Simulation summary

B3LYP-D4/C-PCM with no outer waters run on [Hf(C6H4O2)(OH)2(H2O)2](aq), distorted octahedral, singlet, ligand bound by 2 phenolic O; ligand, in any protonation state: catecholate finished: O-H bond length of the most positive H = 0.971 Å, zero-point energy = 415.5 kJ/mol, coordination number of Hf = 6
RPBE//rev-vdW-DF2 run on surface reaction BH2OCH(CH2N(CH3)2)(CH3)(ads) → dmap(ads) + BH2(ads) on Ni(111), dmap: 1-dimethylamino-2-propoxide finished: activation barrier from the adsorbed reactant = 1.26 eV, energy of the transition state relative to the gas-phase reactant = 1.26 eV
ωB97M(2)//PBE0-D3(BJ) run on gas-phase reaction AlHCl2 → AlHCl + Cl (remark: not checked against measurements) finished: reaction enthalpy at 298 K = 492.8 kJ/mol
HSE06 (partly with r²SCAN force constants) + T-matrix and Boltzmann transport run on zinc-blende GeSi (space group F-43m), beryllium-for-silicon substitution, ordered approximant, net defect charge -2 e, e-ph scattering omitted (remark: the same calculation in r2SCAN missed its lab check on dopants that give free carriers; the change in the bonds probably reaches beyond the atoms calculated; the real, disordered material conducts heat much less well) finished: threshold defect concentration (lowering the lattice thermal conductivity at 300 K by 10%) = 3.2e+19 cm⁻³, threshold defect concentration (lowering the lattice thermal conductivity at 300 K by 50%) = 4e+20 cm⁻³
DFT (r2SCAN) run on O dangling bond (backed by one Si) with added OH near the interface of SiO2 on Si(001), in the amorphous SiO2, 4.0 Å away from interface 1 (remark: one site in one model; shallow levels aren't counted; a lower structure may be missing) finished: stable charge across the gap of Si = 0.00 e
RPBE//r²SCAN+rVV10 run on HCl-modified hydroxylated α-cristobalite SiO2(101), starting from 4.9 single silanols per nm² and adsorbing 1.2 HCl per nm², reaction HCl(g) → HCl(surface, split or whole), cell area 1.63 nm² (remark: not checked against measurements) finished: mean reaction energy (from zero up to this coverage) = -0.18 eV, mean reaction energy (from 0.6 per nm² up to this coverage) = -0.12 eV
harmonic transition-state theory on rev-vdW-DF2 run on SiH4(a) → SiH3(a) + H(a) on the Mo(110) surface with a preadsorbed chlorine density of 8.9 atoms/nm², A = 1.12 nm² (remark: this method missed its lab check on clean surfaces' barriers; an adsorbed state may be short-lived; it may split as it lands; the layer rearranges into a higher form than its reference, and a lower one may exist; the barrier may be far too high, as the top wasn't joined to the reactant; getting through the layer probably has a higher barrier; no saddle, as the path falls straight to the products) finished: log10 of the forward rate constant in s⁻¹ (200 °C) = 6.6, log10 of the forward rate constant in s⁻¹ (300 °C) = 7.2, log10 of the forward rate constant in s⁻¹ (400 °C) = 7.6
r²SCAN molecular dynamics run on chlorine-modified silicon (100) (starting surface: clean, p(2×2) asymmetric dimers, amount added: 5.1 atoms/nm²), recoil ejection of SiCl from the surface, one run with SiCl recoiling as a unit at an initial 9.406 eV along the outward normal, bound to the surface by 3 Si–Si bonds, its Si starting 1.94 Å below the uppermost atom, 1.18 nm² supercell at 0 K finished: kinetic energy of the SiCl along the normal (at 117.52 fs) = 0.88 eV, kinetic energy of the SiCl along the normal (at 151.04 fs) = 0.69 eV
harmonic transition-state theory on r²SCAN+rVV10//rev-vdW-DF2 run on *NH3 + *F → *NH2 + *HF on Rh(211) (remark: the same calculation in rev-vdW-DF2 missed its lab check on barriers; the slab's lower magnetic state isn't used) finished: log10 of the backward rate constant in s⁻¹ (300 °C, per site at unit coverages) = 8.6
ωB97M-V//ωB97X-D3(BJ) run on gas-phase dissociative electron attachment e⁻ + PhCF3 → C7H4F3 (SMILES FC(F)(F)c1[c]cccc1) + H⁻, parent molecule: trifluoromethylbenzene (remark: not checked against measurements) finished: thermochemical threshold energy at 0 K = 4.13 eV
B3LYP-D4/C-PCM run on second transition state in the aqueous cleavage of the Si-H bond of Si(OSiH3)3-H (a cluster model of silicon's native oxide) by H3PO4, 3 further explicit waters, etchant at 1 mol/L, associative path; at this point: Si-H breaks and H transfer finished: Si-H distance (bond to the leaving group) = 1.751 Å, magnitude of the imaginary frequency = 1033 cm-1
HSE06-D3(BJ) on r²SCAN+rVV10 geometries run on a 6-layer stack of WSe2 in AbA BcB AbA BcB AbA BcB stacking, sites lettered from the bottom, anions in capitals (remark: not checked against measurements) finished: electrostatic potential step (vacuum above minus below) = -44.6 mV, out-of-plane 2D polarization (positive upward) = -0.395 pC/m
one-shot HSE06 on r²SCAN+rVV10 orbitals and geometries run on a free-standing (110) film of 2 cation layers cut from tetragonal (P42/nmc) Hf0.5Zr0.5O2, indexed on a 3.6 × 3.6 × 5.2 Å cell, Hf and Zr in alternate planes, with 2 H2O taken up on each face per 26 Å² cell (remark: not checked against measurements; sensitive to the arrangement of H; the k-mesh can miss a band edge) finished: electron affinity (from the bulk band edge, mean of both faces) = 0.58 eV
DFT (r2SCAN) run on indium gallium zinc oxide (space group P2/m), vacancy–nitrogen defect pair (Va(O)–N(O)), ordered cations, at the O sites with nearest neighbours 2 Ga + 2 Zn (d_avg = 1.99 Å) and 2 Ga + 2 Zn (d_avg = 1.99 Å), spin moment 1 μB in the +2 charge state and 0 μB in the +1 charge state, with the +2 state in a metastable geometry (remark: the pair isn't bound at some charges; one charge would lose its carrier to a band; this method missed its lab check) finished: transition level above valence band (+2/+1) = -0.15 eV, transition level below conduction band (+2/+1) = 1.94 eV
r²SCAN+SOC run on molybdenum diphosphide (space group Cmc21), geometry optimized at the r²SCAN level, axis convention a < c < b finished: ballistic conductance per area (across the (001) plane) = 0.184 ×10¹⁵ S/m², ballistic conductance per area (across the (100) plane) = 0.165 ×10¹⁵ S/m², ballistic conductance per area (across the (010) plane) = 0.0917 ×10¹⁵ S/m², ballistic conductance per area (across the (110) plane) = 0.162 ×10¹⁵ S/m², ballistic conductance per area (across the (101) plane) = 0.168 ×10¹⁵ S/m², ballistic conductance per area (across the (011) plane) = 0.178 ×10¹⁵ S/m²
r²SCAN+rVV10 run on C2H4 adsorbed on the (0001) face of β-Si3N4 carrying 6.0 × 10¹⁴ cm⁻² OH and 6.0 × 10¹⁴ cm⁻² NH, not dissociated, surface concentration 0.67E14 cm-2 (remark: not checked against measurements; the surface is metastable, as it has a lower form) finished: adsorption energy (negative if bound) = -0.29 eV